DFT results

The initial uptake of HfCl4 after the inhibitor 1-hexene (100 Pa; a layer with a one-molecule gap in each cell wherever it stays) on pristine W(110) compared to a-SiO2 with a surface OH density of 4.1 per nm² (under 10 Pa of precursor) was studied in transition-state theory on r2SCAN+rVV10 (no better than guessing on published processes) (remark: this method missed its lab check on sticking probabilities; first steps on ideal surfaces, not a film's selectivity; one patch of a glass that a learned potential made; the slab has a lower form; this approach missed its lab check on selectivity; uptake on SiO2 is rough; uptake on W(110) is rough), where its log10[uptake rate on W(110) / uptake rate on SiO2] at 150 °C equals -1.0.